When the (001) V₂TiMoO₈ surface [Immm] (9.8 Å thick film) is calculated with DFT-HSE06, the net spin moment is 0.3 μ_B/atom. We ran HSEsol on the (110) MgGa₂GeO₆ surface [C2/c] (12.9 Å thick film) and found that its calculated direct gap Eg,dir is 4.048 eV. We ran DFT-PBEsol on the Sr_Ba defect in BaPtZn [P6₃/mmc] (1/8 substitution) and found that its substitution energy E_sub is -0.1 eV. When CdCl₂ (cadmium(II) chloride) [Fdd2] is calculated with DFT-HSE06 (remark: doubtful: it relaxed to a cell whose proportions differ from the given one's by over 8%), the orientationally averaged effective hole mass (harmonic average) is 1.705 m_0. We ran DFT-HSE06 on Mg₄VO₅ [I4/m] (remark: not the ground state) and found that its highest spin magnetic moment among all atomic sites is 2.376 μB. When a freestanding sheet of Mg₂CoBr₆ [P3̄1m] (1-layer-thick film) is calculated with HSEsol, the valence band maximum below the vacuum level is 7.9 eV. We ran PBEsol+DMFT on a neutral Rh-on-Mn antisite (site 3 of 3) in La2Mn3RhP4 [P-4m2] (30-atom cell) and found that its max. long-lived d moment (PM state) is 2.122 μB and its largest unscreened (instantaneous) d-shell local moment is 2.741 μB. When the Ni_Rh defect in TiRhAl₅ [P4/mmm] (1/4 substitution) is calculated with DFT-HSE06, the density of states N(E) averaged over approximately EF ± 0.4 eV is 0.305 states/eV per atom. When A15 V₃Pd [Pm3̄n] is calculated with r2SCAN+SOC, the density of states N(E) averaged over approximately EF ± 0.4 eV is 1.259 states/eV per atom. When the (10-11) surface of BaMg3 [P63/mmc] (8.2 Å film) is calculated with DFT (LDA), the calculated energy band gap is 0.0 eV. We ran r2SCAN+D3(BJ)-ATM+SOC on Ti₂VGe₂ [P4/mbm] and found that its density of states N(E) averaged over approximately EF ± 0.4 eV is 0.588 states/eV per atom. We ran DFT-PBEsol on IrPdPtAgO₆ [R3] and found that its speed of sound (shear waves, polycrystal) is 1.622 km/s and its Debye characteristic temperature from elastic data is 242.6 K. When the Zr_Rh⁰ defect in ZrRhCuSi₂ [I4̄m2] (25 atoms per supercell) is calculated with DFT-r2SCAN, the average outward displacement of the defect's nearest neighbors is 0.106 Å and the largest displacement of a host atom is 0.191 Å. When the (010) Bi₂InS₄I surface [C2/m] (5.9 Å thick film) is calculated with DFT-PBEsol, the E_surf is 0.5 J/m². We ran vdW-DF2 on the (101̄0) Mg₃ZnAl₃ surface [P6₃/m] (13.7 Å thick film) and found that its workfunction is 4.0 eV. We ran DFT-HSE06 on the (101) Nb₅Te₄ surface [I4/m] (10.3 Å thick film) and found that its density of states N(E) averaged over approximately EF ± 0.2 eV is 0.374 states/eV per atom.